Computed values

crystal, case, method, remark, result
interstitial H near the β-Ga2O3(-201)/a-SiO2 interface, "d = 1.6 Å from interface 2 into a-SiO2, bonding: 1 O (q = +1), 1 Ga (q = -1)", DFT-r2SCAN, "one site in one model; one charge is only metastable; the H stays a proton, with its electrons on the stack's own atoms; not converged with the cell's size; its depth differs with its charge; the same calculation in HSE06 missed its lab check", (+1/0) charge transition level above the VBM of β-Ga2O3 4.73 eV
V_O + N near the interface of amorphous Al2O3 on beta-Ga2O3(-201), 1.1 Å from interface 1 on the amorphous Al2O3 side, DFT-HSE06, one site in one model; a metastable level; this method missed its lab check, (+2/+1) charge transition level above the VBM of β-Ga2O3 2.11 eV; (+1/0) charge transition level above the VBM of β-Ga2O3 1.81 eV